Computed values

- clean silicon (111) surface with its 2×2 adatom–rest-atom reconstruction, surface Si atom (bonded to H and 3 Si; 1.1 Å below the adsorbate-free surface's top heavy atom) beside reacted HCl (split into Cl (on Si) and H (on Si)), areal coverage of 0.65 per square nanometer: HSE06 ΔSCF on r2SCAN+rVV10 geometries (remark: the real surface's full reconstruction is left out; other products may be lower) BE(Si 2p3/2) relative to E<sub>vac</sub> of the surface prior to adsorption (single-line experimental calibration) 104.32 eV, ΔBE(Si 2p3/2) vs. the substrate peak 0.22 eV
- bare β-Si3N4(0001), surface Si atom (bonded to 3 N, and to C of the adsorbate; 0.2 Å below the adsorbate-free surface's top heavy atom) beside intact adsorbed Pt(MeCp)Me3, coverage 0.67 per nm²: HSE06 ΔSCF on r2SCAN+rVV10 geometries (remark: its lab check passed, but had no case like this; the surface is metastable, as it has a lower form; partly dissociated, with a bond stretched by over 18%; at best metastable, as a reacted form is lower) BE(Si 2p3/2) relative to E<sub>vac</sub> of the surface prior to adsorption (single-line experimental calibration) 106.51 eV, ΔBE(Si 2p3/2) vs. the substrate peak -0.30 eV
- Cl-terminated Si<sub>0.5</sub>Ge<sub>0.5</sub>(100)-(2×1) (one Cl per dimer atom), surface Si atom (bonded to Cl, Ge and Si, and to O of the adsorbate; 2.3 Å below the adsorbate-free surface's top heavy atom) beside intact adsorbed O2, areal coverage of 0.82 per square nanometer: HSE06 ΔSCF on r2SCAN+rVV10 geometries (remark: one random arrangement of the alloy; at best metastable, as a reacted form is lower; a bond of the surface opens) BE(Si 2p3/2) relative to E<sub>vac</sub> of the surface prior to adsorption (single-line experimental calibration) 107.13 eV, ΔBE(Si 2p3/2) vs. the substrate peak 1.70 eV
- hydroxylated monoclinic HfO2(-111), with 2.3 terminal OH and 2.3 bridging OH per nm², Si atom (in C4H12NSi; bonded to 2 H and N, and to O of the surface) of the adsorbed product of the step O-H* + SiH2(NEt2)2 → O-SiH2(NEt2)* + HNEt2, coverage 0.76 per nm²: PBEsol ΔSCF on r2SCAN+rVV10 geometries (remark: its lab check passed, but had no case like this; the product may have lower forms) BE(Si 2p3/2) relative to E<sub>vac</sub> of the surface prior to adsorption (single-line experimental calibration) 106.06 eV